Q: What does vdW-DF-C09 give for LiNGeO [R-3]?
A: The calculated band gap is 1.35 eV.

Task: estimate the MS-B86bl result for IrLaSbO₆ [P312] ((0001) biaxial strain, ε = -4.5%).
Answer: total magnetic moment per atom 0.11 μB per atom

Q: What does r²SCAN give for CuAg3Hg2Si2S8 [P1] (at 1.5 GPa)?
A: The hole effective mass mh* harmonically averaged over directions is 0.681 m0.

Task: estimate the HSE result for SnCdAg₂Te₄ [I-42m] (+1% uniaxial strain parallel to [001]).
Answer: optical absorption threshold at 10 per micron 1.461 eV, power reflection coefficient at 589 nm 28.17 %, index of refraction at 589 nm 2.913, 589 nm extinction coefficient 0.954, index of refraction at 193 nm 1.633 and 193 nm extinction coefficient 2.020